According to PBEsol, the band of the scissor of OH2 bonded to Mg (one mode per cell) at the reacting site before the step Mg-O-H* + Hf(NMe2)4 → Mg-O-Hf(NMe2)3* + HNMe2 (earlier: MgCp2 binds at O-H and loses Cp as CpH, then H2O replaces the grafted group's Cp with OH, releasing CpH) on OH-terminated α-cristobalite SiO₂(101) with 4.9 single Si-OH groups per nm² (slab model with a cell area of 1.6 nm²) (remark: not checked against measurements; other bonds also changed, which the equation doesn't show; rough, from few k-points) has an IR band intensity per simulation cell (sum over both field directions parallel to the surface) of 51 km/mol.